compound  symmetry  case  method  remark  result
BaSr7Ta16O48  Cm  -  r2SCANh  -  calculated energy gap 4.67 eV
VNiGe(210) slab  Pnma  -  r²SCAN  -  work function 4.75 eV
BaSrCo2O6  P-6m2  -  r²SCAN  -  modulus of rigidity (G) 23 GPa; modulus of elasticity 65 GPa
Hf₂Co₂Zn  P4/mbm  -  r²SCAN  -  modulus of rigidity (G) 59 GPa; modulus of elasticity 155 GPa
ScIn₇Ga₂₄O₄₈  Cm  -  B3LYP  -  average volume per atom 12.2 Å^3/atom
Sm₂Pd₅Cu₅  Cmmm  V_Cu⁰ defect  r²SCAN  4f moments left out  change in total supercell magnetisation on introducing a vacancy 0.00 μ_B
Y₄N₃  R3̄m  -  r²SCAN  -  formation energy -1.66 eV per atom
β-magnesium molybdate(001) slab  -  slab: large  the study of adsorption in HSE06 (starting from r2SCAN's structures)  -  HSE06 adsorption energy of CO -0.46 eV
CaBiO₃(21̄1̄3) slab  R3  -  r²SCAN  may be polar  surface energy 0.75 J/m²
Fe₂CoB₂(201) slab  P4/mbm  -  r²SCAN  -  surface energy 2.51 J/m²
CaTm₂Te₄(101̄) slab  P2/m  -  r2SCAN+rVV10  -  surface energy 0.54 J/m²
ScPd2In2  P-3m1  (01-11) surface  r²SCAN  -  work function 4.11 eV
ZnTeO4  P2/c  -  r2SCANh  -  calculated energy gap 2.58 eV
Y3Ni6Zn2  Im-3m  -  r2SCAN+rVV10  -  formation energy -0.42 eV per atom
HoCo2Si2  I4/mmm  -  r²SCAN  -  crystal density 7.90 g/cc; decomposition energy (negative if stable) -95 meV per atom; DOS at E_F 0.42 per eV per atom
BaRh₅P₂(121) slab  Immm  -  r²SCAN  -  work function 3.77 eV
β-hafnium molybdate  -  -  r2SCAN+rVV10  -  interband spacing to the next-higher band at the electron band edge 0.26 eV; smallest separation ΔE_min to the next band for near-edge hole states 0.00 eV; hole effective mass in the lightest direction 2.23 m_e; m_h* along the heaviest direction 7.53 m_e; magnitude of the exchange splitting of the valence band edge 0.00 eV; splitting between the top two valence bands at the VBM 0.08 eV
Sb(TeO3)Cl  Pnma  -  r2SCAN+D4  -  modulus of rigidity (G) 12 GPa; modulus of elasticity 32 GPa
Cu₂CdSnTe₃Se(010) slab  Cm  -  r²SCAN  -  surface energy 0.46 J/m²
Sr₃P₄(010) slab  Fdd2  -  r²SCAN  -  surface energy 0.60 J/m²
Co10GeB3  Fm-3m  dilute Ru solute  r²SCAN  -  solution enthalpy ΔH_sol of ruthenium 0.10 eV; E_sol(Ru) at the solubility limit 0.60 eV; Ru impurity relaxation volume Ω_rel 4.8 Å³
Cd₈Zn₃TcTe₁₂  P1  -  r2SCAN+rVV10  -  bulk modulus B_0 45 GPa
Sr₅La₅CuNi₄O₂₀  P1  -  r²SCAN  -  formation energy -2.63 eV per atom
ThB4  P4/mbm  (111) surface  r²SCAN  -  surface energy 2.22 J/m²